Relaxed structures from a DFT study of these cases:
- an O dangling bond (backed by one Si) with added CH3 near the interface of SiO2 on the polar faces of 4H-SiC
- an O dangling bond (backed by one Si) near the interface of SiO2 on the polar faces of 4H-SiC

They can include metastable forms and reference structures, such as a clean host or a free molecule. Learned potentials proposed many of the starting structures, and made any amorphous part.

A periodic cell (C92H10O63Si120, charge +3, net moment 1 μB), relaxed in r2SCAN:
285
Lattice="11.0972 0 0 -0.4268 11.089 0 -0.8096 0.6209 25.9901" pbc="T T T"
C 4.062 4.633 0.524
C 4.931 1.636 0.644
C 3.178 7.626 0.622
C 10.855 0.113 0.748
C 7.964 1.039 0.722
C 0.958 5.285 0.7
C 6.17 6.858 0.698
C 8.284 9.028 0.691
C 2.321 10.563 0.747
C 1.889 2.386 0.753
C 10.012 3.043 0.771
C 7.029 3.885 0.772
C 9.199 6.046 0.783
C 0.193 8.291 0.792
C 5.308 9.815 0.774
Si 3.627 2.9 1.239
Si 2.763 5.869 1.176
Si 6.589 2.172 1.343
Si 5.74 5.133 1.302
Si 4.883 8.09 1.33
Si 1.906 8.829 1.337
Si 7.031 10.324 1.263
Si 1.46 0.663 1.368
Si 0.595 3.567 1.383
Si 8.734 4.302 1.386
Si -0.218 6.614 1.446
Si 7.851 7.343 1.355
Si 9.984 9.509 1.369
Si 4.034 11.046 1.353
Si 9.633 1.36 1.488
C 2.748 5.843 3.127
C 6.598 2.149 3.232
C 3.621 2.898 3.166
C 5.733 5.11 3.2
C 7.885 7.314 3.231
C 4.883 8.069 3.214
C 1.909 8.805 3.226
C 7.039 10.31 3.187
C 4.039 11.035 3.235
C 1.471 0.67 3.252
C 9.604 1.389 3.325
C 0.618 3.61 3.259
C 8.738 4.355 3.259
C -0.22 6.57 3.285
C 10.005 9.522 3.253
Si 3.187 1.178 3.849
Si 5.311 3.385 3.842
Si 2.34 4.123 3.82
Si 4.452 6.34 3.825
Si 6.594 8.572 3.834
Si 6.172 0.43 3.856
Si 0.212 1.895 3.916
Si 8.299 2.631 3.889
Si 10.444 4.841 3.891
Si 7.44 5.591 3.857
Si 1.502 7.077 3.853
Si 9.584 7.811 3.89
Si 3.611 9.309 3.858
Si 0.624 10.031 3.872
Si 8.729 10.755 3.893
C 5.314 3.38 5.746
C 2.338 4.123 5.738
C 4.457 6.338 5.732
C 6.597 8.561 5.736
C 6.174 0.421 5.753
C 3.187 1.172 5.754
C 0.202 1.899 5.795
C 8.299 2.634 5.776
C 10.442 4.849 5.775
C 7.446 5.594 5.754
C 1.491 7.071 5.75
C 9.588 7.807 5.771
C 3.612 9.302 5.752
C 0.626 10.031 5.767
C 8.728 10.761 5.778
Si 1.487 0.669 6.392
Si 9.584 1.403 6.388
Si 6.587 2.143 6.38
Si 3.611 2.892 6.378
Si 0.635 3.626 6.387
Si 8.729 4.361 6.378
Si 5.734 5.105 6.366
Si 2.763 5.841 6.378
Si -0.219 6.576 6.377
Si 7.872 7.323 6.367
Si 4.887 8.065 6.363
Si 1.912 8.798 6.378
Si 10.016 9.535 6.385
Si 7.018 10.279 6.382
Si 4.04 11.025 6.377
C 1.485 0.673 8.287
C 9.581 1.406 8.278
C 6.583 2.14 8.281
C 3.61 2.888 8.283
C 0.633 3.626 8.284
C 8.732 4.36 8.27
C 5.735 5.105 8.266
C 2.761 5.84 8.28
C -0.219 6.577 8.267
C 7.872 7.326 8.257
C 4.888 8.064 8.26
C 1.911 8.796 8.269
C 10.016 9.539 8.269
C 7.015 10.28 8.275
C 4.038 11.022 8.277
Si 7.872 0.913 8.895
Si 4.873 1.652 8.92
Si 1.911 2.402 8.921
Si 10.024 3.128 8.886
Si 7.015 3.868 8.87
Si 4.032 4.607 8.915
Si 1.06 5.346 8.911
Si 9.16 6.096 8.859
Si 6.162 6.836 8.881
Si 3.19 7.564 8.907
Si 0.203 8.306 8.883
Si 8.302 9.054 8.882
Si 5.309 9.784 8.907
Si 2.336 10.52 8.899
Si -0.654 11.265 8.884
C 7.873 0.916 10.81
C 1.91 2.409 10.84
C 10.022 3.127 10.806
C 7.018 3.862 10.77
C 4.036 4.606 10.833
C 1.059 5.342 10.826
C 9.157 6.099 10.753
C 6.162 6.837 10.779
C 3.193 7.563 10.818
C 0.199 8.304 10.771
C 8.302 9.062 10.775
C 5.307 9.785 10.816
C 2.332 10.519 10.786
C -0.65 11.265 10.78
C 4.858 1.648 10.858
Si 8.73 4.38 11.289
Si 1.49 0.665 11.397
Si 9.601 1.386 11.381
Si 6.572 2.139 11.386
Si 5.753 5.11 11.38
Si -0.23 6.584 11.371
Si 7.87 7.338 11.352
Si 1.903 8.799 11.406
Si 10.02 9.537 11.381
Si 7.012 10.272 11.428
Si 3.599 2.905 11.518
Si 0.626 3.625 11.464
Si 2.768 5.846 11.465
Si 4.894 8.065 11.457
Si 4.014 10.988 11.47
C 1.489 0.661 13.242
C 8.709 4.245 13.198
C 7.896 7.335 13.227
C 6.55 2.111 13.347
C 5.787 5.098 13.264
C -0.257 6.57 13.254
C 1.884 8.795 13.277
C 10.027 9.535 13.25
C 7.011 10.276 13.323
C 9.613 1.351 13.385
C 0.594 3.612 13.439
C 2.778 5.857 13.384
C 4.91 8.06 13.399
C 4.002 10.967 13.391
C 3.601 2.921 13.512
Si 8.277 2.525 13.563
Si 10.399 4.889 13.842
Si 7.489 5.639 13.758
Si 9.601 7.819 13.847
Si 4.528 6.324 13.943
Si 1.442 7.097 13.908
Si 0.627 10.029 13.885
Si 8.732 10.698 13.932
Si 6.125 0.37 13.975
Si 3.16 1.131 13.988
Si 0.25 1.832 13.977
Si 5.362 3.426 13.993
Si 6.636 8.548 13.965
Si 3.547 9.22 14.033
Si 2.272 4.199 14.111
C 8.8 4.841 14.816
H 1.223 7.165 15.347
O 4.844 6.178 15.549
O 9.521 7.918 15.47
O 0.68 10.147 15.527
O 6.03 0.473 15.578
O 2.934 0.99 15.607
O 0.403 1.542 15.577
O 5.689 3.683 15.59
H 8.554 4.083 15.567
O 6.982 8.543 15.585
O 3.336 8.979 15.643
O 8.734 10.484 15.557
O 1.935 4.51 15.71
Si 1.498 0.491 16.226
Si 8.478 8.979 16.15
H 10.457 3.429 16.482
Si 5.24 4.942 16.54
O 2.51 6.784 17.025
Si 2.45 5.181 17.132
Si 3.099 8.291 17.116
Si 6.2 0.777 17.155
O 7.465 1.774 17.293
O 3.902 4.504 17.313
H 0.687 2.862 17.478
C -0.358 3.135 17.495
O 4.886 1.53 17.742
O 6.243 5.373 17.712
O 8.749 8.941 17.708
O 4.561 8.213 17.77
O 1.171 11.501 17.824
O 10.006 2.009 17.931
O 6.056 10.436 17.856
H -0.491 3.988 18.147
O 2.098 9.13 18.067
Si 8.498 2.238 18.449
O 1.67 4.79 18.484
O 8.368 3.833 18.69
Si 5.561 9.109 18.654
O 8.881 6.491 18.76
Si 8.364 8.012 18.98
Si 1.461 10.338 18.952
O 6.759 8.125 19.08
Si 4.547 2.267 19.159
O 2.979 2.644 19.291
Si 5.795 5.126 19.307
O 5.46 3.55 19.439
Si 8.543 5.149 19.616
O 0.044 10.018 19.643
Si 1.941 3.785 19.748
H 4.67 5.975 19.686
O 8.158 1.349 19.752
O 4.804 9.591 19.975
O 0.532 3.128 20.212
O 2.476 10.721 20.171
O 4.964 1.198 20.284
O 7.078 5.415 20.26
O 9.032 8.618 20.301
O 9.699 4.897 20.707
Si 4.03 10.809 20.674
Si -1.004 9.708 20.834
O 2.504 4.626 21.032
Si 8.665 1.154 21.277
Si -0.552 3.651 21.315
O 9.274 11.001 21.353
O 9.503 2.486 21.688
O 1.065 6.699 21.777
O -0.21 9.042 22.077
O 7.347 0.939 22.214
O 4.493 10.704 22.224
Si 1.64 5.255 22.254
O 0.36 4.256 22.538
Si 0.202 7.656 22.757
Si 5.616 11.531 23.063
O 9.959 6.818 23.195
O 2.472 5.534 23.614
O 5.237 1.577 23.857
O 8.821 4.463 24.095
O 1.132 7.936 24.062
O 4.097 3.708 24.223
O 9.761 2.03 24.298
O 5.078 5.984 24.323
O 3.948 8.187 24.267
O 6.702 8.224 24.288
O 2.406 10.123 24.334
O 8.712 10.37 24.327
O 6.152 10.632 24.289
O 0.004 11.233 24.324
O 2.618 1.592 24.362
Si 9.582 5.876 24.433
Si 3.676 5.178 24.63
Si 4.072 2.211 24.742
Si 5.328 7.51 24.81
Si 2.45 8.566 24.752
Si 7.318 9.668 24.817
Si 1.505 11.322 24.887
Si 9.636 11.623 24.865
Si 8.795 3.114 25.029
O 7.446 2.13 25.325
O -0.115 5.717 25.295
O 8.568 6.766 25.366
H 1 3.022 25.647
H 6.251 4.495 25.667
H -0.637 8.858 25.687
H 4.467 10.445 25.671

A periodic cell (C92H10O63Si120, charge +1, net moment 1 μB), relaxed in r2SCAN:
285
Lattice="11.0972 0 0 -0.4268 11.089 0 -0.8096 0.6209 25.9901" pbc="T T T"
C 4.069 4.631 0.527
C 4.933 1.634 0.648
C 3.175 7.621 0.628
C 7.963 1.038 0.735
C 0.974 5.3 0.727
C 6.161 6.86 0.702
C 8.276 9.025 0.697
C 10.852 0.111 0.756
C 1.89 2.382 0.758
C 10.016 3.049 0.781
C 7.037 3.888 0.779
C 9.185 6.064 0.816
C 0.184 8.286 0.8
C 5.306 9.813 0.781
C 2.319 10.557 0.754
Si 3.629 2.896 1.239
Si 2.757 5.851 1.172
Si 6.598 2.173 1.344
Si 5.745 5.128 1.301
Si 7.856 7.319 1.349
Si 4.881 8.082 1.33
Si 1.898 8.815 1.336
Si 7.035 10.318 1.267
Si 1.461 0.66 1.371
Si 0.608 3.577 1.379
Si 8.741 4.315 1.389
Si -0.223 6.583 1.432
Si 9.984 9.498 1.368
Si 4.036 11.04 1.355
Si 9.635 1.363 1.489
C 2.753 5.84 3.131
C 6.598 2.15 3.235
C 3.622 2.896 3.168
C 5.735 5.109 3.202
C 7.879 7.315 3.235
C 4.883 8.067 3.218
C 1.908 8.801 3.228
C 7.037 10.309 3.192
C 4.038 11.034 3.237
C 1.47 0.667 3.254
C 9.604 1.388 3.328
C 0.62 3.607 3.262
C 8.739 4.353 3.266
C -0.219 6.568 3.289
C 10.002 9.519 3.255
Si 3.187 1.176 3.848
Si 5.313 3.384 3.842
Si 2.34 4.122 3.821
Si 4.453 6.336 3.823
Si 1.498 7.068 3.848
Si 6.597 8.567 3.833
Si 6.174 0.429 3.855
Si 0.212 1.894 3.915
Si 8.301 2.631 3.889
Si 10.447 4.841 3.892
Si 7.443 5.591 3.857
Si 9.585 7.801 3.883
Si 3.61 9.303 3.855
Si 0.622 10.024 3.868
Si 8.729 10.752 3.892
C 5.315 3.379 5.748
C 2.338 4.121 5.74
C 4.46 6.336 5.735
C 6.598 8.56 5.739
C 6.174 0.421 5.754
C 3.188 1.171 5.753
C 0.202 1.896 5.795
C 8.299 2.632 5.778
C 10.443 4.846 5.779
C 7.447 5.591 5.756
C 1.492 7.068 5.751
C 9.588 7.804 5.77
C 3.613 9.3 5.751
C 0.627 10.028 5.765
C 8.729 10.76 5.779
Si 1.487 0.668 6.389
Si 9.583 1.402 6.391
Si 6.588 2.143 6.383
Si 3.612 2.891 6.378
Si 0.634 3.623 6.39
Si 8.73 4.358 6.382
Si 5.736 5.103 6.369
Si 2.764 5.839 6.377
Si -0.219 6.573 6.376
Si 7.874 7.321 6.367
Si 4.889 8.064 6.361
Si 1.913 8.795 6.373
Si 10.016 9.532 6.38
Si 7.018 10.278 6.381
Si 4.041 11.024 6.375
C 1.488 0.672 8.281
C 9.582 1.406 8.279
C 6.585 2.14 8.282
C 3.611 2.887 8.282
C 0.631 3.623 8.286
C 8.732 4.356 8.272
C 5.739 5.101 8.27
C 2.763 5.837 8.28
C -0.22 6.574 8.268
C 7.875 7.323 8.258
C 4.889 8.062 8.258
C 1.913 8.794 8.265
C 10.017 9.537 8.261
C 7.016 10.28 8.272
C 4.04 11.02 8.273
Si 7.874 0.913 8.904
Si 4.876 1.651 8.924
Si 1.911 2.4 8.921
Si 10.02 3.127 8.902
Si 7.021 3.865 8.887
Si 4.036 4.604 8.915
Si 1.06 5.343 8.91
Si 9.159 6.087 8.87
Si 6.164 6.833 8.881
Si 3.192 7.562 8.903
Si 0.203 8.306 8.876
Si 8.304 9.054 8.877
Si 5.311 9.784 8.904
Si 2.338 10.52 8.894
Si -0.653 11.264 8.883
C 7.874 0.915 10.807
C 4.864 1.648 10.848
C 1.91 2.409 10.838
C 10.019 3.124 10.818
C 7.024 3.859 10.784
C 4.041 4.605 10.833
C 1.062 5.339 10.822
C 9.156 6.086 10.762
C 6.164 6.836 10.777
C 3.195 7.561 10.814
C 0.203 8.304 10.76
C 8.305 9.065 10.765
C 5.309 9.784 10.812
C 2.335 10.518 10.78
C -0.65 11.267 10.764
Si 7.876 7.341 11.342
Si 1.484 0.662 11.387
Si 9.594 1.384 11.417
Si 6.584 2.136 11.425
Si 8.728 4.362 11.358
Si 5.762 5.106 11.385
Si -0.229 6.585 11.36
Si 1.905 8.799 11.397
Si 10.024 9.543 11.367
Si 7.016 10.279 11.421
Si 3.605 2.899 11.509
Si 0.62 3.622 11.466
Si 2.77 5.843 11.459
Si 4.897 8.065 11.451
Si 4.018 10.994 11.462
C 1.492 0.661 13.235
C -0.245 6.58 13.233
C 7.895 7.355 13.207
C 10.034 9.531 13.237
C 9.62 1.337 13.329
C 6.553 2.108 13.319
C 8.707 4.24 13.259
C 5.793 5.103 13.27
C 1.89 8.796 13.27
C 7.012 10.282 13.316
C 0.592 3.614 13.442
C 2.78 5.855 13.379
C 4.912 8.061 13.396
C 4.002 10.966 13.386
C 3.603 2.922 13.502
Si 10.394 4.907 13.835
Si 7.505 5.657 13.752
Si 9.606 7.819 13.827
Si 8.285 2.502 13.88
Si 4.532 6.321 13.935
Si 1.444 7.098 13.89
Si 6.642 8.559 13.948
Si 0.628 10.029 13.869
Si 8.745 10.714 13.905
Si 6.128 0.394 13.956
Si 3.16 1.133 13.973
Si 0.225 1.82 13.958
Si 5.379 3.407 13.976
Si 3.552 9.224 14.021
Si 2.272 4.192 14.097
C 8.83 4.976 14.839
H 1.227 7.162 15.331
O 4.827 6.179 15.55
O 9.533 7.93 15.454
O 0.687 10.142 15.516
O 8.74 10.49 15.539
O 6.029 0.469 15.571
O 2.934 0.991 15.597
O 0.398 1.536 15.566
O 5.668 3.675 15.587
H 8.595 4.223 15.592
O 6.986 8.545 15.574
O 3.34 8.978 15.639
O 1.952 4.503 15.706
Si 8.484 8.986 16.124
Si 1.495 0.492 16.205
H 10.409 3.395 16.459
Si 5.238 4.938 16.525
O 2.498 6.784 17.028
Si 6.181 0.775 17.142
Si 2.452 5.179 17.121
Si 3.095 8.289 17.103
O 7.431 1.772 17.333
O 3.907 4.516 17.329
H 0.662 2.868 17.448
C -0.385 3.13 17.471
O 4.859 1.52 17.732
O 6.246 5.366 17.7
O 8.748 8.936 17.689
O 4.55 8.203 17.776
O 1.168 11.498 17.809
O 9.995 2.005 17.942
O 6.033 10.434 17.852
H -0.518 3.994 18.111
O 2.097 9.128 18.063
Si 8.487 2.231 18.459
O 1.663 4.785 18.47
Si 5.553 9.105 18.648
O 8.361 3.825 18.714
O 8.877 6.489 18.765
Si 1.463 10.342 18.94
Si 8.364 8.015 18.962
Si 4.538 2.263 19.146
O 6.759 8.127 19.07
O 2.971 2.642 19.293
Si 5.79 5.12 19.289
O 5.454 3.545 19.43
Si 8.536 5.149 19.625
O 0.051 10.025 19.646
Si 1.933 3.789 19.739
H 4.666 5.97 19.67
O 8.166 1.334 19.764
O 4.806 9.584 19.978
O 0.52 3.138 20.2
O 2.483 10.724 20.158
O 4.967 1.196 20.272
O 7.064 5.417 20.254
O 9.033 8.627 20.282
O 9.688 4.9 20.72
Si 4.036 10.809 20.671
Si -0.999 9.703 20.834
O 2.5 4.63 21.02
Si 8.672 1.148 21.289
Si -0.554 3.654 21.319
O 9.282 10.994 21.362
O 9.51 2.482 21.688
O 1.06 6.692 21.779
O -0.211 9.024 22.07
O 7.349 0.938 22.217
O 4.5 10.71 22.219
Si 1.645 5.253 22.256
O 0.372 4.245 22.532
Si 0.197 7.641 22.771
Si 5.618 11.535 23.074
O 9.961 6.808 23.209
O 2.488 5.533 23.602
O 5.231 1.586 23.847
O 8.833 4.461 24.096
O 1.135 7.929 24.063
O 4.089 3.705 24.224
O 9.766 2.033 24.304
O 5.077 5.984 24.323
O 3.94 8.181 24.269
O 6.68 8.24 24.279
O 2.396 10.116 24.335
O 8.705 10.377 24.33
O 6.152 10.643 24.298
O 0.001 11.234 24.33
O 2.623 1.581 24.364
Si 9.588 5.88 24.474
Si 3.679 5.177 24.643
Si 4.071 2.209 24.753
Si 5.323 7.51 24.822
Si 2.446 8.561 24.769
Si 7.314 9.668 24.832
Si 1.501 11.316 24.9
Si 9.633 11.626 24.879
Si 8.802 3.121 25.042
O 7.453 2.134 25.327
O -0.096 5.666 25.288
O 8.544 6.761 25.358
H 1.003 3.018 25.653
H 6.259 4.502 25.674
H -0.645 8.858 25.695
H 4.465 10.442 25.679

A periodic cell (C92H10O63Si120, charge +1, net moment 1 μB), relaxed in r2SCAN:
285
Lattice="11.0972 0 0 -0.4268 11.089 0 -0.8096 0.6209 25.9901" pbc="T T T"
C 4.066 4.623 0.527
C 4.93 1.626 0.648
C 3.173 7.614 0.629
C 7.961 1.03 0.734
C 0.972 5.292 0.726
C 6.159 6.852 0.702
C 8.275 9.017 0.697
C 10.85 0.103 0.755
C 1.888 2.373 0.758
C 10.014 3.041 0.78
C 7.034 3.88 0.778
C 9.183 6.056 0.816
C 0.183 8.278 0.8
C 5.304 9.805 0.781
C 2.317 10.549 0.754
Si 3.627 2.887 1.238
Si 2.755 5.843 1.171
Si 6.596 2.164 1.343
Si 5.743 5.12 1.3
Si 7.854 7.311 1.348
Si 4.879 8.074 1.331
Si 1.896 8.807 1.337
Si 7.033 10.31 1.266
Si 1.459 0.651 1.371
Si 0.606 3.569 1.378
Si 8.739 4.306 1.388
Si -0.225 6.575 1.432
Si 9.982 9.49 1.368
Si 4.033 11.032 1.355
Si 9.633 1.355 1.488
C 2.75 5.832 3.13
C 6.595 2.141 3.234
C 3.62 2.887 3.167
C 5.732 5.101 3.201
C 7.877 7.307 3.235
C 4.88 8.06 3.218
C 1.905 8.793 3.23
C 7.034 10.3 3.191
C 4.035 11.025 3.238
C 1.468 0.658 3.255
C 9.602 1.378 3.327
C 0.619 3.599 3.261
C 8.737 4.345 3.264
C -0.221 6.56 3.288
C 10 9.51 3.255
Si 3.185 1.167 3.85
Si 5.31 3.376 3.84
Si 2.339 4.114 3.819
Si 4.449 6.329 3.822
Si 1.496 7.06 3.849
Si 6.593 8.558 3.832
Si 6.171 0.419 3.854
Si 0.211 1.885 3.913
Si 8.299 2.622 3.886
Si 10.445 4.832 3.889
Si 7.44 5.583 3.854
Si 9.582 7.793 3.883
Si 3.607 9.295 3.857
Si 0.62 10.016 3.871
Si 8.727 10.741 3.89
C 5.312 3.37 5.747
C 2.34 4.114 5.738
C 4.455 6.329 5.733
C 6.594 8.55 5.738
C 6.171 0.409 5.752
C 3.185 1.163 5.756
C 0.201 1.887 5.794
C 8.297 2.622 5.773
C 10.442 4.837 5.775
C 7.444 5.583 5.752
C 1.491 7.06 5.752
C 9.586 7.795 5.771
C 3.609 9.291 5.755
C 0.624 10.02 5.769
C 8.726 10.747 5.777
Si 1.484 0.659 6.393
Si 9.581 1.389 6.382
Si 6.585 2.131 6.375
Si 3.611 2.883 6.381
Si 0.637 3.617 6.383
Si 8.728 4.35 6.374
Si 5.731 5.098 6.363
Si 2.763 5.831 6.381
Si -0.219 6.565 6.375
Si 7.869 7.313 6.365
Si 4.886 8.055 6.364
Si 1.909 8.786 6.38
Si 10.013 9.521 6.385
Si 7.016 10.266 6.382
Si 4.038 11.014 6.378
C 1.484 0.664 8.289
C 9.58 1.39 8.267
C 6.579 2.125 8.271
C 3.61 2.88 8.289
C 0.638 3.618 8.273
C 8.73 4.346 8.262
C 5.731 5.098 8.258
C 2.761 5.829 8.285
C -0.219 6.566 8.264
C 7.869 7.315 8.254
C 4.887 8.053 8.264
C 1.909 8.785 8.273
C 10.014 9.526 8.271
C 7.014 10.267 8.276
C 4.036 11.01 8.279
Si 7.871 0.902 8.892
Si 4.872 1.642 8.922
Si 1.909 2.396 8.928
Si 10.032 3.11 8.868
Si 7.004 3.856 8.855
Si 4.036 4.6 8.925
Si 1.057 5.335 8.916
Si 9.159 6.086 8.856
Si 6.163 6.823 8.888
Si 3.189 7.554 8.912
Si 0.2 8.292 8.889
Si 8.3 9.039 8.888
Si 5.308 9.773 8.91
Si 2.334 10.51 8.902
Si -0.656 11.253 8.884
C 6.999 3.844 10.733
C 9.155 6.08 10.736
C 7.872 0.905 10.806
C 1.905 2.409 10.849
C 10.039 3.099 10.76
C 4.046 4.602 10.846
C 1.058 5.333 10.83
C 6.165 6.825 10.786
C 3.193 7.555 10.823
C 0.195 8.289 10.777
C 8.3 9.043 10.781
C 5.307 9.774 10.82
C 2.329 10.511 10.79
C -0.651 11.255 10.777
C 4.857 1.637 10.859
Si 8.726 4.332 11.232
Si 1.486 0.662 11.399
Si 9.6 1.384 11.377
Si 6.573 2.135 11.385
Si 5.774 5.099 11.411
Si -0.242 6.563 11.39
Si 7.876 7.309 11.377
Si 1.899 8.788 11.41
Si 10.018 9.529 11.381
Si 7.015 10.262 11.429
Si 3.599 2.9 11.522
Si 0.608 3.625 11.486
Si 2.768 5.836 11.472
Si 4.897 8.052 11.462
Si 4.014 10.981 11.472
C 8.716 4.274 13.055
C 1.486 0.665 13.246
C 7.902 7.309 13.248
C 10.025 9.548 13.249
C 6.568 2.121 13.345
C 5.832 5.1 13.298
C -0.267 6.557 13.266
C 1.883 8.79 13.283
C 7.012 10.27 13.324
C 9.601 1.374 13.377
C 2.783 5.853 13.389
C 4.915 8.053 13.406
C 4.005 10.966 13.394
C 3.598 2.921 13.51
C 0.557 3.636 13.467
Si 8.296 2.612 13.561
Si 9.604 7.822 13.836
Si 10.244 4.89 13.937
Si 7.628 5.554 13.871
Si 4.55 6.306 13.943
Si 1.426 7.081 13.902
Si 0.625 10.03 13.88
Si 8.729 10.721 13.921
Si 6.137 0.381 13.965
Si 3.16 1.135 13.983
Si 0.238 1.85 13.973
Si 5.369 3.432 13.989
Si 6.654 8.526 13.96
Si 3.551 9.214 14.028
Si 2.249 4.198 14.103
C 8.903 5.257 15.29
H 1.233 7.158 15.345
O 9.55 7.967 15.467
O 0.685 10.142 15.528
O 6.032 0.485 15.575
O 2.933 0.991 15.607
O 0.394 1.533 15.577
O 5.654 3.66 15.606
O 4.827 6.174 15.564
O 6.99 8.551 15.591
O 3.34 8.983 15.647
O 8.727 10.512 15.555
O 1.957 4.502 15.719
Si 8.484 9.003 16.137
Si 1.495 0.491 16.215
H 8.908 5.405 16.364
H 10.338 3.398 16.456
Si 5.238 4.934 16.539
O 2.503 6.786 17.044
Si 6.193 0.787 17.147
Si 2.454 5.181 17.13
Si 3.096 8.291 17.11
O 7.456 1.778 17.313
H 0.641 2.902 17.401
O 3.909 4.52 17.35
C -0.409 3.147 17.459
O 4.879 1.534 17.747
O 6.245 5.365 17.717
O 8.751 8.944 17.702
O 4.554 8.214 17.779
O 1.167 11.499 17.819
O 6.045 10.443 17.852
O 10.005 2.018 17.968
H -0.534 4.017 18.092
O 2.098 9.13 18.07
Si 8.49 2.235 18.466
O 1.657 4.786 18.475
Si 5.557 9.116 18.649
O 8.35 3.824 18.737
O 8.869 6.486 18.768
Si 1.462 10.341 18.947
Si 8.362 8.018 18.97
O 6.759 8.135 19.077
Si 4.537 2.272 19.16
O 2.966 2.641 19.294
Si 5.783 5.13 19.305
O 5.446 3.556 19.457
Si 8.527 5.152 19.642
Si 1.928 3.788 19.74
H 4.661 5.984 19.682
O 0.049 10.021 19.651
O 8.157 1.326 19.759
O 4.811 9.599 19.977
O 0.512 3.141 20.198
O 2.479 10.722 20.168
O 4.957 1.204 20.287
O 7.058 5.429 20.27
O 9.036 8.617 20.292
O 9.683 4.906 20.733
Si 4.031 10.813 20.678
Si -1 9.699 20.841
O 2.496 4.625 21.023
Si 8.665 1.144 21.286
Si -0.559 3.653 21.32
O 9.277 10.991 21.36
O 9.502 2.48 21.681
O 1.055 6.687 21.781
O -0.212 9.022 22.078
O 7.345 0.933 22.216
O 4.495 10.706 22.225
Si 1.641 5.248 22.259
O 0.369 4.239 22.535
Si 0.193 7.637 22.774
Si 5.616 11.53 23.077
O 9.957 6.804 23.211
O 2.484 5.529 23.604
O 5.232 1.581 23.852
O 8.831 4.453 24.096
O 1.131 7.922 24.067
O 4.082 3.697 24.223
O 9.764 2.024 24.302
O 5.075 5.976 24.323
O 3.937 8.172 24.269
O 6.677 8.233 24.279
O 2.394 10.108 24.335
O 8.704 10.368 24.329
O 6.152 10.637 24.298
O -0.001 11.226 24.329
O 2.621 1.572 24.364
Si 9.585 5.872 24.473
Si 3.675 5.17 24.643
Si 4.068 2.203 24.754
Si 5.321 7.502 24.822
Si 2.444 8.553 24.77
Si 7.312 9.66 24.831
Si 1.499 11.308 24.9
Si 9.631 11.618 24.878
Si 8.8 3.113 25.04
O 7.453 2.126 25.326
O -0.099 5.658 25.287
O 8.541 6.753 25.357
H 1.001 3.008 25.652
H 6.256 4.493 25.673
H -0.645 8.85 25.694
H 4.462 10.434 25.678
